We ran DFT-HSE06 on Mn7Ru [No. 229] (remark: doubtful; without LO-TO splitting) and found that its highest Γ-point phonon frequency is 248 1/cm. We ran PET-OMAD-S (machine-learned potential) on Rb2TlCl5 [No. 107] (remark: without LO-TO splitting) and found that its highest Γ-point phonon frequency is 281 1/cm. We ran DFT-PBEsol on Ba3CdO4 [No. 38] (remark: without LO-TO splitting) and found that its highest Γ-point phonon frequency is 399 1/cm. When Ag2Rh5 [No. 139] is calculated with PET-OMat-S (machine-learned potential) (remark: without LO-TO splitting), the highest Γ-point phonon frequency is 223 1/cm. We ran DFT-PBEsol on V2GaGe [No. 194] (remark: without LO-TO splitting) and found that its highest Γ-point phonon frequency is 348 1/cm. We ran DFT-PBEsol on K2Li2HfSe4 [No. 12] (remark: without LO-TO splitting) and found that its highest Γ-point phonon frequency is 427 1/cm. We ran DFT-PBEsol on Cu2AgIn4 [R-3m] (remark: without LO-TO splitting) and found that its highest Γ-point phonon frequency is 196 1/cm. When Ba3Sc4O9 [R-3] is calculated with MACE-MPA-0 (machine-learned potential) (remark: without LO-TO splitting), the highest Γ-point phonon frequency is 686 1/cm. When LaPt4CuGa2 [No. 12] is calculated with SevenNet-l3i5 (machine-learned potential) (remark: without LO-TO splitting), the highest Γ-point phonon frequency is 182 1/cm. When Sr6SnSiNF [No. 216] is calculated with DFT-HSE06 (remark: without LO-TO splitting), the highest Γ-point phonon frequency is 395 1/cm. When HfRuBr6 [No. 162] is calculated with DFT (LDA) (remark: without LO-TO splitting), the highest Γ-point phonon frequency is 264 1/cm. We ran PET-MAD-S 1.6 (machine-learned potential) on AgCd2GaS4 [Pm] (remark: without LO-TO splitting) and found that its highest Γ-point phonon frequency is 346 1/cm. We ran DFT-PBEsol on Y2CrAlO6 [No. 123] (remark: not the ground state; without LO-TO splitting) and found that its highest Γ-point phonon frequency is 844 1/cm. When ZrNi6Ge6 [P6/mmm] is calculated with MACE-MPA-0 (machine-learned potential) (remark: without LO-TO splitting), the highest Γ-point phonon frequency is 321 1/cm. We ran PET-OMAD-S+D3(BJ) (machine-learned potential) on TiS2Br2 [No. 12] (remark: without LO-TO splitting) and found that its highest Γ-point phonon frequency is 563 1/cm. When ZnMgSe2 [No. 26] is calculated with DFT-PBEsol (remark: without LO-TO splitting), the highest Γ-point phonon frequency is 291 1/cm. We ran DFT-PBEsol on Nb2Rh2TlSb [No. 122] (remark: without LO-TO splitting) and found that its highest Γ-point phonon frequency is 239 1/cm. When Sc4CAs2 [I4/mmm] is calculated with DFT-PBEsol (remark: without LO-TO splitting), the highest Γ-point phonon frequency is 636 1/cm. When PN2Cl5 [No. 1] is calculated with PET-MAD-S 1.6+D3(BJ) (machine-learned potential) (remark: without LO-TO splitting), the highest Γ-point phonon frequency is 2441 1/cm. When BaSrAu4Sn4 [No. 99] is calculated with PET-OMat-S (machine-learned potential) (remark: without LO-TO splitting), the highest Γ-point phonon frequency is 157 1/cm. We ran PET-MAD-S 1.6 (machine-learned potential) on Mg2AgAu3Hg10 [No. 8] (remark: without LO-TO splitting) and found that its highest Γ-point phonon frequency is 270 1/cm. When CuZnO2 [No. 156] is calculated with SevenNet-l3i5 (machine-learned potential) (remark: without LO-TO splitting), the highest Γ-point phonon frequency is 413 1/cm. We ran DFT-PBEsol on Pt2AuTe6 [No. 162] (remark: without LO-TO splitting) and found that its highest Γ-point phonon frequency is 164 1/cm. When Ca2LaInCu2Se6 [Pm] is calculated with SevenNet-l3i5 (machine-learned potential) (remark: without LO-TO splitting), the highest Γ-point phonon frequency is 186 1/cm. We ran PET-OMat-S (machine-learned potential) on IrB2 [No. 59] (remark: without LO-TO splitting) and found that its highest Γ-point phonon frequency is 730 1/cm. We ran MACE-MPA-0 (machine-learned potential) on Pb2HgZn2Te5 [R3m] (remark: without LO-TO splitting) and found that its highest Γ-point phonon frequency is 153 1/cm. We ran PET-OMat-S (machine-learned potential) on Zr2Co2Cu [No. 15] (remark: without LO-TO splitting) and found that its highest Γ-point phonon frequency is 268 1/cm. We ran MACE-MPA-0 (machine-learned potential) on BaZn7O8 [No. 156] (remark: without LO-TO splitting) and found that its highest Γ-point phonon frequency is 521 1/cm. When HfZr3Pb2As2 [No. 156] is calculated with SevenNet-0 (machine-learned potential) (remark: without LO-TO splitting), the highest Γ-point phonon frequency is 200 1/cm. When SrPd2B2 [No. 70] is calculated with PET-OMat-S (machine-learned potential) (remark: without LO-TO splitting), the highest Γ-point phonon frequency is 582 1/cm. When C2H12Ga2N2 [No. 14] (at a pressure of 4 GPa) is calculated with rVV10 (remark: without LO-TO splitting), the highest Γ-point phonon frequency is 3294 1/cm. We ran PET-MAD-S 1.6+D3(BJ) (machine-learned potential) on InGa2Al3P6 [No. 146] (remark: without LO-TO splitting) and found that its highest Γ-point phonon frequency is 433 1/cm.